Calculated properties

[r2SCAN+rVV10] RbInSn2Te6 [P-31m, no. 162]: calculated energy band gap = 0.22 eV
[r2SCAN+rVV10] Li2Al2SeSCl4 [C2, no. 5]: formation energy with respect to competing phases = 12 meV atom⁻¹
[DFT-r2SCAN] Nb3MnCo4B2 [P4/mbm, no. 127]: formation energy per atom = -0.29 eV/atom
[r2SCAN+rVV10] potassium acid carbonate [P-1, no. 2]: theoretical density = 2.28 g/cc, formation energy with respect to competing phases = -61 meV atom⁻¹, cohesive energy Ec = 4.92 eV/atom
[DFT-PBE] LaHfTaO6 [P312, no. 149]: formation energy per atom = -3.28 eV/atom
[r2SCAN+U] CoCrHTeO6 [Pc, no. 7]: formation energy per atom = -1.50 eV/atom
[DFT-PBE] DyPdAl [P-62m]: theoretical density = 8.17 g/cc, formation energy with respect to competing phases = 9 meV atom⁻¹, density of states at the Fermi energy = 0.73 per eV per atom
[DFT-HSE06] actinium(III) bromide [R-3, no. 148]: calculated direct gap Eg^dir = 5.70 eV